Relaxed structures from a DFT study of these cases:
- cleavage on the (01-12) plane of Sb (R-3m); A7 structure
- the (01-12) surface of Sb (R-3m); A7 structure, cut between atomic planes 2.92 Å apart

They can include metastable forms, forms that only their symmetry keeps from distorting, and reference structures, such as a clean host or a free molecule. Many lattices were held, and may come from another functional. Learned potentials proposed many of the starting structures, and made any amorphous part.

A slab (10 Sb atoms), relaxed in r2SCAN with the first 2 atoms held:
10
Lattice="4.3434 0 0 0 4.6158 0 0 0 25.4" pbc="T T F"
Sb 2.172 0.744 12.567
Sb 0 3.415 12.803
Sb 2.162 0.585 6.526
Sb 4.334 3.319 6.62
Sb 2.16 1.01 9.462
Sb 4.331 2.962 9.53
Sb 2.185 1.197 15.84
Sb 0.012 3.148 15.908
Sb 2.182 0.84 18.75
Sb 0.01 3.574 18.844
